DFT results

Calculations on a germanium substitutional on antimony in orthorhombic ordered Na$_{2}$AgP$_{0.5}$Sb$_{0.5}$ (Amm2) (1 in 4) with r²SCAN+D3(BJ)-ATM yield a ΔE$_{sub}$ of 1.74 eV.
Calculations on triclinic ordered In$_{0.25}$Al$_{0.75}$As$_{0.25}$Sb$_{0.75}$ (P1) with DSH yield a calculated maximum gap around the Fermi energy of 1.010 eV and a calculated electronic gap between occupied and empty levels of 1.010 eV.
Calculations on a neutral missing Bi atom (v_Bi) in intermetallic La6AlBi (P4/mmm, tetragonal) (32-atom cell, from the pure elements) with MS-B86bl (remark: doubtful: it includes the strain energy of another functional's geometry) yield a ΔE$_{f}$ of 3.72 eV.
With MACE-MPA-0 (machine-learned potential), we obtain for FeCo4PdPt5Cu (Pm) a transverse elastic wave velocity in the polycrystal of 2.516 km s⁻¹ and a θ$_{D}$ from elastic constants of 350.4 K.
With DFT (PBEsol), we obtain for orthorhombic Cs$_{2}$Ca$_{2}$H$_{2}$Cl$_{3}$F (Fmmm) (remark: doubtful: the cell and its end members may not have kept one structure) an alloy formation enthalpy from the P4/mmm parent compounds CsCaHF$_{2}$ and CsCaHCl$_{2}$ of 22.45 meV atom⁻¹.
Calculations on Pt substituting for Mn in MgMn2O4 (Fddd) (1 in 8) with DFT (PBEsol) yield a total spin moment m$_{s}$ of the cell of 3 μB and a largest local spin magnetic moment μ$_{spin}$ of 3.221 μB.
Calculations on a boron substitutional on zinc in orthorhombic magnesium zinc rhodium oxide (MgZnRhO$_{4}$) (Imma) (1 in 4) with r2SCAN meta-GGA yield a lattice parameter a of 5.968 Å, a cell parameter along the b axis of 5.833 Å, a unit-cell edge length c of 8.450 Å, a ⟨d⟩ from the doped site to its 4 NNs of 1.756 Å and a relative variation of the volume per atom of -2.230 %.
Calculations on the (010) facet of orthorhombic lanthanum gold zinc silicide (LaAuZn$_{2}$Si) (Imm2) (12.7 Å film) with r2SCAN meta-GGA yield a calculated E$_{g}$ of 0.00 eV.
Calculations on a mercury substitutional on zinc (site 3 of 6) in monoclinic Zn$_{6}$SeTe$_{5}$ (Cm) (1 in 18) with HSE06 hybrid DFT yield a calculated maximum gap around the Fermi energy of 1.776 eV and a calculated electronic gap between occupied and empty levels of 1.776 eV.
Calculations on monoclinic barium iridium oxide (Ba$_{3}$IrO$_{6}$) (C2/m) with HSE06 hybrid DFT yield a total magnetic moment per atom of 0.30 μ_B/atom.
With r²SCAN+SOC, we obtain for a selenium substitutional on sulfur in trigonal zirconium sulfide (Zr$_{2}$S) (P$\bar{3}$m1) (1 in 9) a DOS within ~0.4 eV of E$_{F}$ of 0.424 states/eV per atom.
Calculations on the (10$\bar{1}$1) facet of rhombohedral Nb$_{7}$Rh$_{6}$ intermetallic (R$\bar{3}$m) (4.4 Å film) with DFT-LDA yield a vacuum work function of 4.03 eV.